With PBE+D4, we obtain for ordered In$_{0.25}$Ga$_{0.5}$Al$_{0.25}$As [#115] a CBM effective mass of 0.03 m_e.